* α-cristobalite SiO$_{2}$(101) surface with 4.9 single silanol groups/nm², reaction O-SiMe(OMe)2* + H2O → O-SiMe(OH)(OMe)* + MeOH (co-reactant's ligand exchange; following O-H* + SiMe(OMe)3 → O-SiMe(OMe)2* + MeOH; the grafted Si is bonded to one O of the surface), 1.63 nm² cell: transition-state theory on r²SCAN+rVV10 (remark: this method missed its lab check on barriers; a higher saddle may lie on the way) log10 of the first-order rate constant in s⁻¹ for barrier crossing from the adsorbed state at 300 °C 1.5, log10 of the first-order rate constant in s⁻¹ for barrier crossing from the adsorbed state at 400 °C 2.9